Computed values

According to r2SCAN+U, Sr4Fe4O11 [Cmmm] (element: F) has a calculated band gap once filled with F of 0.00 eV.